Formula; Symmetry; Case; Theory; Result
Rh2Cu3Al5(010) slab; Cm; 4.1-Å-thick slab; DFT (r2SCAN); work function φ 4.50 eV
Ca3NAs; Pnma; (001) surface, 13.3 Å film; DFT-PBEsol; E_vac − E_CBM 1.50 eV
CoNiGeSi3(11-20) slab; R3m; 3.8-Å-thick slab; DFT-PBEsol; computed bandgap 0.00 eV
InGaAl2O6; R3; -; DFT-PBEsol; conduction-band effective mass 0.29 m_0
Ru11Pt; Pmm2; Fe substituting for Ru (site 1 of 7), 9.09% Fe; WC; "electronic DOS in a window of about ±0.4 eV centered on the Fermi energy 0.946 states/eV per atom; spin polarisation of the electronic states near the Fermi level 3.17 %; net spin magnetisation per cell 1.895 Bohr magnetons; maximum local spin moment 2.183 Bohr magnetons"
ordered Hf0.5Zr0.5C; P4/nmm; V_{C}[0] (next to 1 Hf and 5 Zr), 32-atom simulation cell; DFT-PBEsol; electronic DOS in a window of about ±0.4 eV centered on the Fermi energy 0.206 states/eV per atom
Sr2ZrSnO6; I4/m; V_{Sr}[0], 30-atom simulation cell; RPBE; "net spin magnetisation per cell 2 Bohr magnetons; maximum local spin moment 0.182 Bohr magnetons"
ordered InSe0.5S0.5; R3m; two-dimensional crystal, N = 4 layers; PBE+D3(BJ); "average nearest-neighbour interatomic distance 2.598 angstrom; distance between the outermost atomic planes 29.82 angstrom; average spacing between adjacent layers 8.183 angstrom"